According to r²SCAN+rVV10, CuMn2NbO6 (R3) has an electron effective mass of 1.86 m_0.
According to r²SCAN-L, TiMo5Ge2 (P-4m2) (at 4 GPa) has a density of states within about 0.2 eV of the Fermi energy of 0.467 states/eV per atom.
At the r²SCAN+D3(BJ) level, cubic Cl4 Si1 (I-43m) shows an electron effective mass of 0.76 m_0.
At the GFN1-xTB (tight binding) level, WSSe (P-6m2) (-1% biaxial strain in the (0001) plane) (remark: doubtful: it relaxed to a cell whose proportions differ from the given one's by over 8%) shows an electron effective mass of 0.63 m_0.
According to MS-PBEl, rhombohedral Mg3 Sn1 Y4 (R-3m) has a heat of formation of -0.33 eV per atom.
According to vdW-DF2, orthorhombic Ge1 Ni3 Se4 (Fmm2) has a density of states within about 0.4 eV of the Fermi energy of 0.778 states/eV per atom.
According to r²SCAN, CoNiSi (Pnma) (at 20 GPa) has a longest Co bond length in the first coordination shell of 2.596 angstrom and a volume strain εV of -6.997 %.
At the TASK level, cubic Al1 Br6 Sc1 (Fm-3m) (at the lattice parameters of ScGaBr6) (remark: doubtful) shows a direction-averaged hole mass mh (harmonic mean) of 1.128 m_0.
According to WC, HfMn3Ga8 (P3m1) (at 1.5 GPa) has a magnetic moment per atom of 0.84 μB per atom.
At the HSE06 level, Pb2SnS3 (Pmmn) (+1% biaxial strain in the (001) plane) (remark: doubtful: two programs disagree under PBEsol) shows a longest Pb bond length in the first coordination shell of 3.356 angstrom.
At the HSE06 level, KUCuTe3 (Cmcm) shows a maximum local spin moment of 2.035 μ_B.
According to PBEsol, fcc Au (under biaxial strain of +1.5% in the (111) plane, other dimensions fixed) (remark: doubtful) has an E_strain of 7.573 meV/atom.